[hybrid DFT (HSE06)] H4MnO2Br2 in C2/m, +3% uniaxial deformation along [010] (remark: not the ground state): magnetic moment = 0.56 μB/atom